1. ScAl (space group Pm-3m), substitutional chromium on the scandium site: DFT (r2SCAN) partial charge on chromium from Bader analysis -0.13 e, magnetic moment on the Cr atom 3.54 Bohr magnetons, defect relaxation volume -6.5 Å³, nearest Cr–Al separation 2.75 angstrom, nearest Cr–Sc separation 3.39 angstrom
2. Ti2AlC (space group P63/mmc), substitutional chromium on the aluminum site: DFT (r2SCAN) partial charge on chromium from Bader analysis -0.56 e, magnetic moment on the Cr atom 3.55 Bohr magnetons, defect relaxation volume 0.9 Å³, nearest Cr–Ti separation 2.89 angstrom, nearest Cr–Al separation 3.01 angstrom